1. LaCrCl$_{2}$F$_{4}$ in I4/mmm: LDA mean atomic volume 21.7 Å^3/atom
2. CGe13Si2 in P3m1, -1% biaxial strain in the (0001) plane: PET-MAD-S 1.6 (machine-learned potential) strain energy 2.320 meV/atom, average in-plane stress (tensile positive) -1.794 GPa